formula & system & theory & remark & result \\
\hline
amorphous InGaZnO4 network & reaction Zn-O + H2S → Zn-SH + H-O of one molecule with one Zn-O bond, at one 1.97 Å bond picked for a low transition state and for a low product, with the attacked Zn bonded to 4 O, and the leaving O to 2 Zn and 2 In at angles of 84°, 113° and 166° to the bond & transition-state theory on r2SCAN+rVV10 & not checked against measurements; a learned potential made the glass; other bonds change too; the search is unsure in glasses with a metal; the attacked bond doesn't fully break; no tunnelling or back reaction & base-10 logarithm of the per-bond reaction rate in s⁻¹ under equilibrium with the gas phase (p = 1 bar, T = 400 °C) -4.8; base-10 logarithm of the per-bond reaction rate in s⁻¹ under equilibrium with the gas phase (p = 1 bar, T = 900 °C) -0.8 \\
amorphous ZrSiO4 network & reaction Zr-O + NH3 → Zr-NH2 + H-O of one molecule with one Zr-O bond, one typical site with d(Zr–O) = 2.24 Å, CN(attacked Zr) = 6 O, CN(leaving O) = 1 Si + 2 Zr, angles at O = 106° and 129° to this bond & transition-state theory on r2SCAN+rVV10 & not checked against measurements; a learned potential made the glass; other bonds change too; the search is unsure in glasses with a metal; the attacked bond doesn't fully break; no tunnelling or back reaction & base-10 logarithm of the per-bond reaction rate in s⁻¹ under equilibrium with the gas phase (p = 1 bar, T = 400 °C) -14.6; base-10 logarithm of the per-bond reaction rate in s⁻¹ under equilibrium with the gas phase (p = 1 bar, T = 900 °C) -5.9 \\
non-crystalline SiOₓ of composition x = 1.5 (Si44O66 cell) & reaction Si-O + NH3 → Si-NH2 + H-O of one molecule with one Si-O bond, a single typical 1.61 Å bond between the attacked Si (bound to 4 O) and the leaving O (bound to 2 Si, bond angle 165°) & transition-state theory on r2SCAN+rVV10 & not checked against measurements; the glass is a bond-switching model; other bonds change too; may be several orders of magnitude too high; no tunnelling or back reaction & base-10 logarithm of the per-bond reaction rate in s⁻¹ under equilibrium with the gas phase (p = 1 bar, T = 25 °C) -30.2 \\
amorphous La2Si2O7 network & reaction La-O + H2 → La-H + H-O of one molecule with one La-O bond, one typical site with d(La–O) = 2.43 Å, CN(attacked La) = 8 O, CN(leaving O) = 1 Si + 2 La, angles at O = 108° and 157° to this bond & transition-state theory on r2SCAN+rVV10 & not checked against measurements; a learned potential made the glass; other bonds change too; may be several orders of magnitude too high; the search is unsure in glasses with a metal; rough, as the saddle's unstable mode wasn't resolved; the attacked bond doesn't fully break; no tunnelling or back reaction & base-10 logarithm of the per-bond reaction rate in s⁻¹ under equilibrium with the gas phase (p = 1 bar, T = 25 °C) -24.7 \\
hydrogenated amorphous silicon, with 10% H (modelled as H12Si108) & reaction Si-Si + HCl → Si-Cl + H-Si of one molecule with one Si-Si bond, at one 2.29 Å bond picked for a low transition state, with the attacked Si bonded to 4 Si, and the leaving Si to 4 Si at angles of 62°, 111° and 138° to the bond & transition-state theory on r2SCAN+rVV10 & not checked against measurements; a learned potential made the glass; some cells of the glass have a lower form; may be several orders of magnitude too high; the attacked bond doesn't fully break; no tunnelling or back reaction & base-10 logarithm of the per-bond reaction rate in s⁻¹ under equilibrium with the gas phase (p = 1 bar, T = 25 °C) 7.7 \\
amorphous SnO2 network & reaction Sn-O + NH3 → Sn-NH2 + H-O of one molecule with one Sn-O bond, a single typical 2.07 Å bond between the attacked Sn (bound to 5 O) and the leaving O (bound to 3 Sn, angles to the bond 113° and 128°) & transition-state theory on r2SCAN+rVV10 & not checked against measurements; a learned potential made the glass; other bonds change too; the search is unsure in glasses with a metal; the attacked bond doesn't fully break; includes a lasting rearrangement of the glass; no tunnelling or back reaction & base-10 logarithm of the per-bond reaction rate in s⁻¹ under equilibrium with the gas phase (p = 1 bar, T = 400 °C) -18.3; base-10 logarithm of the per-bond reaction rate in s⁻¹ under equilibrium with the gas phase (p = 1 bar, T = 900 °C) -8.5 \\
amorphous LaAlO3 network & reaction Al-O + H2 → Al-H + H-O of one molecule with one Al-O bond, at a 1.76 Å scissile bond chosen as representative, where the attacked aluminum has 4 O ligands and the leaving oxygen binds 2 Al and 1 La at 113° and 125° to the bond & transition-state theory on r2SCAN+rVV10 & not checked against measurements; a learned potential made the glass; other bonds change too; may be several orders of magnitude too high; the search is unsure in glasses with a metal; the attacked bond doesn't fully break; no tunnelling or back reaction & base-10 logarithm of the per-bond reaction rate in s⁻¹ under equilibrium with the gas phase (p = 1 bar, T = 25 °C) -32.0 \\
amorphous CaMgSi2O6 network & reaction Si-O + NH3 → Si-NH2 + H-O of one molecule with one Si-O bond, at a 1.68 Å scissile bond chosen as representative, where the attacked silicon has 4 O ligands and the leaving oxygen binds 2 Si and 1 Mg at 96° and 126° to the bond & transition-state theory on r2SCAN+rVV10 & not checked against measurements; a learned potential made the glass; other bonds change too; may be several orders of magnitude too high; the search is unsure in glasses with a metal; rough, as the saddle's unstable mode wasn't resolved; includes a lasting rearrangement of the glass; no tunnelling or back reaction & base-10 logarithm of the per-bond reaction rate in s⁻¹ under equilibrium with the gas phase (p = 1 bar, T = 25 °C) -29.1 \\